crystal, space group, system, functional, workfunction [eV]
Ta2FeOsAl2, C2/m, (40-1) surface, r2SCAN meta-GGA, 4.4
Sc4ZrN4 (10-17), R-3m, -, r2SCAN meta-GGA, 2.6
VRe4B3 (102), I4/mcm, -, r2SCAN meta-GGA, 4.8
Ta6C5 (100), Cmmm, -, r2SCAN meta-GGA, 3.7
Zr2W3Re (210), P4332, -, r2SCAN meta-GGA, 3.7
HfNb4C3NH (010), Cm, -, DFT (PBEsol), 3.5
SrCu2Al2 (114), I4/mmm, -, r2SCAN meta-GGA, 3.3
Cu5O4Cl, P21/m, (102) surface, r2SCAN+U+rVV10, 6.2
LaB2C, Pbam, (001) surface, r2SCAN meta-GGA, 2.6
Sc2WRe3, P63/mmc, (10-12) surface, r2SCAN meta-GGA, 3.8
Ti2GaO, P63/mmc, (10-10) surface, r2SCAN meta-GGA, 3.5
Nb4Al, Fmmm, (013) surface, r2SCAN meta-GGA, 3.7
Ni3AuN (11-20), P63/mmc, nonmagnetic calculation, r2SCAN meta-GGA, 5.0
Pt5In3 (010), Cmmm, -, r2SCAN meta-GGA, 4.4
Sc5Pt2In4 (010), Pbam, -, r2SCAN meta-GGA, 3.8
ScNi4Si (21-30), P63/mmc, nonmagnetic calculation, r2SCAN meta-GGA, 4.0
LaNb2O6 (20-1), C2/m, -, r2SCAN meta-GGA, 3.5
HfAu, Cmcm, (111) surface, r2SCAN meta-GGA, 4.2
Mg3Ni4P4 (110), Immm, nonmagnetic calculation, r2SCAN meta-GGA, 4.0
Pd4Pt4Bi (301), I4/mmm, -, r2SCAN meta-GGA, 5.1
Y2Ir (331), Fm-3m, -, r2SCAN meta-GGA, 2.9
NaTi2W4Bi2 (001), I4/mmm, -, r2SCAN meta-GGA, 2.0
WFeIr2 (001), Cmcm, -, r2SCAN meta-GGA, 5.1
TiFeIrAl (110), F-43m, nonmagnetic calculation, r2SCAN meta-GGA, 4.6